Computed values

P63mc phase of GaN incorporating 1.2×10²¹ Ge atoms per cm³ in place of 2.78% of its N atoms, periodic charge-neutral doping, pristine r2SCAN lattice constants, SOC not included by TASK on r²SCAN geometries (remark: not checked against measurements; the valence band edge is ill-defined) → calculated mean energy of the third-lowest minority-spin impurity band in the gap (above the valence band edge) 1.43 eV, calculated bottom of the third-lowest minority-spin impurity band in the gap (above the valence band edge) 1.30 eV, calculated top of the third-lowest minority-spin impurity band in the gap (above the valence band edge) 1.62 eV, filling of the third-lowest minority-spin impurity band in the gap 13 %, share on Ge of the third-lowest minority-spin impurity band in the gap 31 %, share on Ge's neighbors of the third-lowest minority-spin impurity band in the gap 25 %
P63mc phase of GaN incorporating 2.7×10²¹ Si atoms per cm³ in place of 6.25% of its N atoms, periodic charge-neutral doping, pristine r2SCAN lattice constants, SOC not included by TASK on r²SCAN geometries (remark: not checked against measurements; the valence band edge is ill-defined) → calculated mean energy of the third-lowest minority-spin impurity band in the gap (above the valence band edge) 1.61 eV, calculated bottom of the third-lowest minority-spin impurity band in the gap (above the valence band edge) 0.83 eV, calculated top of the third-lowest minority-spin impurity band in the gap (above the valence band edge) 2.21 eV, filling of the third-lowest minority-spin impurity band in the gap 39 %, share on Si of the third-lowest minority-spin impurity band in the gap 25 %, share on Si's neighbors of the third-lowest minority-spin impurity band in the gap 33 %
4H-SiC (P63mc) doped with aluminum to 1.3×10²¹ cm⁻³ (2.78% of the carbon sites), dopants: neutral and periodic, site: quasi-cubic, neighbors: 4 Si, lattice: undoped r2SCAN, site symmetry: 3m, SOC: off by r²SCAN (remark: not checked against measurements; another form is close in energy, and other methods may prefer it) → calculated mean energy of the third-lowest minority-spin impurity band in the gap (above the valence band edge) 1.73 eV, calculated bottom of the third-lowest minority-spin impurity band in the gap (above the valence band edge) 1.43 eV, calculated top of the third-lowest minority-spin impurity band in the gap (above the valence band edge) 1.96 eV, filling of the third-lowest minority-spin impurity band in the gap 19 %, share on Al of the third-lowest minority-spin impurity band in the gap 20 %, share on Al's neighbors of the third-lowest minority-spin impurity band in the gap 31 %